First-principles data

When a Br atom (bonded to Si of the surface) of reacted Br2 (split into Br (on Ge) and Br (on Si)) on Si0.5Ge0.5(100)-(2×1) with the dangling bond of every dimer atom saturated by one H (surface coverage 0.82 nm⁻²) is calculated with r2SCAN+rVV10 (remark: one random arrangement of the alloy; other products may be lower), the adsorbate–surface Br–Si bond length is 2.24 Å and the vertical distance above the highest heavy atom of the adsorbate-free surface is 2.2 Å.